Simulation summary

HfMoCN (space group No. 119)
functional: DFT (PBEsol)
formation energy: -0.84 eV/atom

TaNbS2Se2 (space group P3m1)
functional: PBE+D3(BJ)
formation energy: -1.00 eV/atom

TaNb<sub>3</sub>O<sub>8</sub> (space group No. 21), at 16 GPa
functional: DFT (PBE)
theoretical band gap: 0.00 eV

NiPdGeSi (space group Pm)
functional: DFT (PBEsol)
density of states within about 0.2 eV of the Fermi level: 0.259 states/eV per atom

WNb<sub>3</sub>O<sub>8</sub> (space group No. 10), at 20 GPa
functional: DFT (PBE)
lattice constant a: 4.700 Å
lattice constant b: 2.767 Å
lattice constant c: 9.941 Å
density: 7.586 g/cm³
mean distance to the nearest neighbour: 1.961 Å
shortest distance from O to its first shell of neighbours: 1.936 Å

VW<sub>2</sub>HfO<sub>8</sub> (space group No. 115)
functional: DFT (PBEsol)
remark: doubtful
formation energy: -2.43 eV/atom

In3GaTe2Se2 (space group P3m1)
functional: PET-OMAD-S+D3(BJ) (machine-learned potential)
shear modulus (Hill average): 15.04 GPa
Young's modulus (Hill average): 39.23 GPa
elastic constant C11: 60.89 GPa
elastic constant C12: 23.43 GPa
elastic constant C13: 18.53 GPa
elastic constant C33: 57.62 GPa

In<sub>2</sub>Ag<sub>2</sub>SeTe<sub>3</sub> (space group No. 6), Pm order with 50% unlike pairs
functional: DFT (PBEsol)
formation energy: -0.20 eV/atom